Crystal	Space group	Case	Method	Remark	Result
tetragonal SrYF5	P4/mmm	-	PBEsol+SOC	-	theoretical minimum direct band gap 6.377 eV
Ag2ZnSnS4	I-42m	-	PET-MAD-S 1.6 (machine-learned potential)	-	ΔHf -0.5 eV/atom
rhombohedral Mo6Co7	R-3m	-	v2-sregTM	-	mean density of states in a window of roughly ±0.4 eV centred on EF 1.228 states/eV per atom; spin polarization P close to the Fermi level -11.48 %; maximum site-projected spin moment 1.446 Bohr magnetons
tetragonal GeCO4	I-4	-	vdW-DF2	-	ΔHf -1.3 eV/atom
monoclinic AlBPSb	Pm	ε_biax = -3% in the (001) plane	DFT (LDA)	-	mean density of states in a window of roughly ±0.2 eV centred on EF 0.183 states/eV per atom
Na2PtS2	Immm	+1.6% uniaxial strain along [010]	DFT (r2SCAN)	-	atomic volume 20 Å3/atom
rhombohedral ordered In0.8Al0.2As0.2Sb0.8	R3m	ε_biax = -1.5% in the (0001) plane	PET-OMat-S (machine-learned potential)	-	atomic volume 33 Å3/atom
orthorhombic ordered W3Te0.5S1.5	Amm2	-	rev-vdW-DF2	doubtful: it includes the strain energy of another functional's geometry	ΔHf 0.0 eV/atom